{"compound": "Pb3S2Se", "space_group": "I4/mmm", "system": "(110) surface, 9.0 Å film", "method": "PBEsol", "mean distance to the nearest neighbour [Å]": 2.882, "distance between the film's outermost nuclei [Å]": 5.953, "shortest distance between two atoms [Å]": 2.828}
{"compound": "monoclinic RuNiSi4(100)", "space_group": "No. 12", "system": "thickness t = 18.8 Å", "method": "PBE", "mean distance to the nearest neighbour [Å]": 2.340, "distance between the film's outermost nuclei [Å]": 17.08, "shortest distance between two atoms [Å]": 2.294}
{"compound": "fluorite-type lead difluoride(111)", "system": "thickness t = 6.9 Å", "method": "PBE", "mean distance to the nearest neighbour [Å]": 2.449, "distance between the film's outermost nuclei [Å]": 4.728, "shortest distance between two atoms [Å]": 2.404}
{"compound": "fcc gold(311)", "system": "thickness t = 12.5 Å", "method": "PBE", "mean distance to the nearest neighbour [Å]": 2.866, "distance between the film's outermost nuclei [Å]": 10.98, "shortest distance between two atoms [Å]": 2.831}
{"compound": "Zr5Te4", "space_group": "I4/m", "system": "(110) surface, 15.2 Å film", "method": "r²SCAN", "mean distance to the nearest neighbour [Å]": 2.927, "distance between the film's outermost nuclei [Å]": 12.81, "shortest distance between two atoms [Å]": 2.899}
{"compound": "Pt3Te2SSe3", "system": "sheet", "method": "PBEsol", "mean distance to the nearest neighbour [Å]": 2.485, "height between the outermost atoms [Å]": 2.738, "lattice constant a [Å]": 6.504, "mean distance from S to its 3 nearest neighbours [Å]": 2.381, "mean distance from Te to its 3 nearest neighbours [Å]": 2.633}
{"compound": "rhombohedral BiNbC2", "space_group": "No. 160", "system": "two-dimensional structure, 2L", "method": "PBE+D3(BJ)", "mean distance to the nearest neighbour [Å]": 2.117, "height between the outermost atoms [Å]": 10.86, "mean spacing of the layers [Å]": 7.188}
{"compound": "HgZnSe2", "space_group": "P3m1", "system": "(11-20) surface, 4.1 Å film", "method": "PBEsol", "mean distance to the nearest neighbour [Å]": 2.418, "distance between the film's outermost nuclei [Å]": 2.711, "shortest distance between two atoms [Å]": 2.369}